the pyrite lithium superoxide (001) surface (7.2 Å film) was studied in rev-vdW-DF2 (remark: doubtful: it includes the strain energy of another functional's geometry), where its surface energy equals 0.1 J m⁻².
Within N12, the (11-20) surface of Zr2NiP2 in P63/mmc (7.5 Å film) (remark: doubtful: it includes the strain energy of another functional's geometry) is found to have a surface energy of 2.2 J m⁻².
Within DFT-PBEsol, the LaPdAuSn2 (010) surface in P21/m, monoclinic (4.6 Å film) is found to have a surface energy of 1.0 J m⁻².
Within DFT-PBEsol, the Sc3IrGa5 (10-10) surface in P-62m, hexagonal (5.7 Å film) is found to have a surface energy of 1.6 J m⁻².
Within DFT-r2SCAN, the (110) surface of FrK2As in Fm-3m (5.9 Å film) is found to have a surface energy of 0.2 J m⁻².
the Y2Sc4Sn3O2 (101) surface in I4/mmm, tetragonal (4.3 Å film) was studied in HISS (remark: doubtful: it includes the strain energy of another functional's geometry), where its surface energy equals 1.2 J m⁻².
Within DFT-HSE06, the CoAuIn3 (11-20) surface in P3m1, trigonal (9.0 Å film) (remark: doubtful: it includes the strain energy of another functional's geometry) is found to have a surface energy of 0.9 J m⁻².
Within DFT-r2SCAN, the platinum pernitride (001) surface in Pa-3, cubic (4.8 Å film) (remark: doubtful: the cell's symmetry or starting geometry may have kept it from a lower structure) is found to have a surface energy of -0.3 J m⁻².
the Cs3IrH6 (110) surface in Fm-3m, cubic (12.7 Å film) was studied in TM (remark: doubtful: it includes the strain energy of another functional's geometry), where its surface energy equals 0.4 J m⁻².
the PtAuSn4 (101) surface in P4/mmm, tetragonal (3.8 Å film) was studied in PET-MAD-S 1.6 (machine-learned potential), where its surface energy equals 0.5 J m⁻².
Within r2SCAN-L, the Ti2Rh (001) surface in I4/mmm, tetragonal (9.7 Å film) (remark: doubtful: it includes the strain energy of another functional's geometry) is found to have a surface energy of 2.7 J m⁻².
the Ca3Ag2 (101) surface in P4/mbm, tetragonal (11.4 Å film) was studied in HSE12s (remark: doubtful: it includes the strain energy of another functional's geometry), where its surface energy equals 0.7 J m⁻².
the RhPt2Al4 (0001) surface in R-3m, rhombohedral (13.7 Å film) was studied in DFT-PBEsol, where its surface energy equals 1.6 J m⁻².
The (10-10) surface of MnNi3Ga2 in P-3m1 (7.0 Å film) was studied in DFT-HSE06 (remark: doubtful: it includes the strain energy of another functional's geometry), where its surface energy equals 1.7 J m⁻².
Within DFT-r2SCAN, the SrPtSb (11-20) surface in P-6m2, hexagonal (9.0 Å film) is found to have a surface energy of 0.9 J m⁻².
Within DFT-r2SCAN, the Ti2NbIn (110) surface in Fm-3m, cubic (11.6 Å film) is found to have a surface energy of 1.9 J m⁻².
the MgCd2Hg2Te5 (11-20) surface in R3m, rhombohedral (9.2 Å film) was studied in MS1 (remark: doubtful: it includes the strain energy of another functional's geometry), where its surface energy equals 0.2 J m⁻².
Within r2SCAN+SOC, the (110) surface of Zr2AuZn in P4/mmm (6.6 Å film) is found to have a surface energy of 1.6 J m⁻².
Within DFT-PBEsol, the Ti2W (010) surface in P21/m, monoclinic (8.9 Å film) is found to have a surface energy of 2.3 J m⁻².
Within DFT-HSE06, the (100) surface of MgAg2GeTe4 in I-42m (6.3 Å film) is found to have a surface energy of 0.2 J m⁻².
the V2Mo3Cr4 (10-10) surface in P-3m1, trigonal (10.9 Å film) was studied in DFT-r2SCAN, where its surface energy equals 3.4 J m⁻².
the La2Ni2Zn (100) surface in Immm, orthorhombic (8.6 Å film) was studied in DFT-r2SCAN, where its surface energy equals 1.0 J m⁻².
Within HISS, the HfTiCu (110) surface in P4/mmm, tetragonal (8.6 Å film) (remark: doubtful: it includes the strain energy of another functional's geometry) is found to have a surface energy of 2.1 J m⁻².
Within DFT-PBEsol, the Ti3Ir2NiIn2Al (010) surface in Amm2, orthorhombic (12.6 Å film) is found to have a surface energy of 2.0 J m⁻².